{"compound": "reaction HCOOH* → HCO* + OH* on Ru(0001) precovered with 1.3 hfac per nm²", "system": "1.59 nm² cell, hfac: hexafluoroacetylacetonate", "method": "rev-vdW-DF2", "length of the breaking C-O bond in the transition state [Å]": 2.03, "imaginary frequency of the transition state (magnitude, rigid slab) [cm⁻¹]": 255, "q_Bader(ads) at the TS [e]": -0.65, "ZPE difference between transition state and initial state [eV]": -0.09}
{"compound": "splitting of chemisorbed CH₃N(CH₃)CH₂C(CH₃)O into adsorbed CH₃CCH₂N(CH₃)CH₃ and an oxygen adatom on Al-terminated Ni₂Al₃(10-11)", "method": "rev-vdW-DF2", "remark": "the barrier may be far too high, as the path may not begin at the reactant's lowest pose", "length of the breaking C-O bond in the transition state [Å]": 2.06, "imaginary frequency of the transition state (magnitude, rigid slab) [cm⁻¹]": 347, "q_Bader(ads) at the TS [e]": -2.13, "ZPE difference between transition state and initial state [eV]": -0.07}
{"compound": "the reaction COH* → OH* + C* on Al-terminated D023-ZrAl3(110)", "method": "rev-vdW-DF2", "length of the breaking C-O bond in the transition state [Å]": 1.76, "imaginary frequency of the transition state (magnitude, rigid slab) [cm⁻¹]": 218, "q_Bader(ads) at the TS [e]": -2.30}
{"compound": "the reaction COOH* → CO* + OH* on Si-terminated HfSi(210) (axes b < c < a)", "method": "rev-vdW-DF2", "length of the breaking C-O bond in the transition state [Å]": 1.66, "imaginary frequency of the transition state (magnitude, rigid slab) [cm⁻¹]": 295, "q_Bader(ads) at the TS [e]": -1.04, "ZPE difference between transition state and initial state [eV]": -0.06}